DFT results

formula	symmetry	case	functional	calculated largest gap near E_F [eV]	calculated energy of the lowest unoccupied state relative to the highest occupied state [eV]
rhombohedral potassium niobate	-	Cl-for-O substitution, 8.33% Cl	GGA-PBE	1.707	0.000
InSc2YN4	I4/mmm	Hf-for-Sc substitution, 1 in 8	r2SCAN+rVV10	0.969	0.000